BaIr4S8 (C2/m) | r2SCAN meta-GGA | clamped-ion dielectric permittivity ε(∞) 11.8 | ionic part of the relative permittivity 6.27 | refractive index n 3.43 | birefringence δ 0.230 | reflectivity below the band gap 0.301 | αel 44.9 Å³ per formula unit
titanium trialuminide (I4/mmm) | r2SCAN meta-GGA | frequency of the highest phonon mode 413 cm-1 | average phonon frequency ⟨ω⟩ 268 cm-1 | Debye temperature from the mean phonon frequency 513 K | largest phonon band gap 0 cm-1 | vibrational energy at 0 K 49.7 meV per atom | specific isochoric heat capacity cv at T = 298 K 0.671 J g⁻¹ K⁻¹
AgMg2InS4 (Cm), temp. 300 K | r2SCAN meta-GGA | median heat-carrier speed in the least thermally conductive direction 1.2 km/s | median phonon scattering time for heat-carrying modes in the direction of poorest heat conduction 7.9 ps
Ag3VS4 (P-43m) | r2SCAN and r2SCAN+rVV10 | highest polar LO phonon frequency 404 cm-1
Cd2Sn2SbAs3 (C2) | r2SCAN+rVV10 | E_form -0.1 eV per atom
YAlTeO6 (P-31c), electrons | HSE06 + spin-orbit coupling | thermoelectric power (TEP) at room temperature with doping of 1e+18 per cubic centimetre -418 uV/K | thermoelectric power (TEP) at room temperature with doping of 1e+19 per cubic centimetre -226 uV/K | thermoelectric power (TEP) at room temperature with doping of 1e+20 per cubic centimetre -78 uV/K | thermoelectric power (TEP) at room temperature with doping of 1e+21 per cubic centimetre -56 uV/K
Ge3Te2Se (P3m1), temp. 300 K | r2SCAN+rVV10 | ω at 50% κph accumulation (100 nm grains) 56 cm-1 | ω at 90% κph accumulation (100 nm grains) 130 cm-1
silver(I) dicyanamide (P3121) | r2SCAN+rVV10 and r2SCAN (remark: signs depend on the cell's orientation) | piezoelectric polarisation per unit strain, e11 -0.03 C/m2 | piezoelectric polarisation per unit strain, e14 -0.02 C/m2